First-principles data

a free-standing (010) film of 6 cation layers cut from polar orthorhombic (Pca21) HfO2, polar axis c, with 1 HF taken up on each face per 26 Å² cell; r2SCAN+rVV10 (remark: not checked against measurements); cation layer 1 effective coordination number (layers numbered from the surface, mean of top and bottom) 5.9; cation layer 2 effective coordination number (layers numbered from the surface, mean of top and bottom) 6.8; cation layer 3 effective coordination number (layers numbered from the surface, mean of top and bottom) 6.9
freestanding ZrO2 membrane with (201) faces and 5 cation layers, derived from the antipolar orthorhombic Pbca polymorph, indexed on a 10.1 × 5.3 × 5.1 Å cell, bare; r2SCAN+rVV10 (remark: not checked against measurements; it may have no barrier to the lower form; only metastable); effective coordination number in cation layer 1, counted from the surface with the higher vacuum level 5.3; effective coordination number in cation layer 2, counted from the surface with the higher vacuum level 6.4; effective coordination number in cation layer 3, counted from the surface with the higher vacuum level 6.8; effective coordination number in cation layer 4, counted from the surface with the higher vacuum level 6.5; effective coordination number in cation layer 5, counted from the surface with the higher vacuum level 4.9